{"formula": "Ag2Te2S", "sg": "C2/m, #12", "xc": "HSE", "remark": "doubtful: it includes the strain energy of another functional's geometry", "formation energy from the elements [eV atom⁻¹]": -0.01}
{"formula": "Mn2CaO5", "sg": "Pmmn, #59", "case": "uniaxially strained by +2% along [001]", "xc": "HSE", "calculated minimum direct band gap [eV]": 2.139, "maximum spin magnetic moment on a single atom [Bohr magnetons]": 2.827}